Computed values

r2SCAN+rVV10 predicts that orthorhombic Cu3Ge (100) on a WC-type ZrTe (10-11) substrate has a shortest distance across of 2.68 Å and a contact potential of 1.62 eV.

r2SCAN+rVV10 gives 3C-Ag (110) on a γ-Mg2GeO4 (110) substrate, lattice match 2 a shortest distance across of 2.20 Å and an interface dipole of -1.65 eV.

DFT (r2SCAN) gives tetragonal La4PS3 (I4/mmm) a density of 5.43 g/cm³, an energy above competing phases of 1 meV/atom, a cohesive energy of 5.81 eV/atom and a states at Fermi level of 0.47 per eV per atom.

r2SCAN+rVV10 predicts that β-Li3Sb (110) on a wurtz-stannite AgCd2GaS4 (100) substrate has a work of separation of 0.922 J/m², a shortest distance across of 2.35 Å and an interface dipole of -0.437 eV.

r2SCAN with HSE06 band edges predicts that the NbTi–amorphous HfSiO4 interface (remark: a learned potential made the glass; doubtful) has a hole barrier of 4.76 eV.

r2SCAN+rVV10 predicts that tetragonal AgIn5Se8 (001) on an orthorhombic PtGeSe (010) substrate has a work of separation of 0.607 J/m², a shortest distance across of 2.75 Å and an interface dipole of -0.425 eV.

r2SCAN+rVV10 gives orthorhombic BaAg2 (011) on a tetragonal MnF2 (101) substrate (remark: this method failed a lab check: work of separation) a work of separation of 0.697 J/m².

r2SCAN+rVV10 with HSE06 band edges predicts that the face-centered cubic Pt (111)/rhombohedral RbYS2 (10-14) interface (remark: this method failed a lab check: a barrier's change between two metals on one substrate) has an electron barrier of 1.34 eV and a hole barrier of 1.88 eV.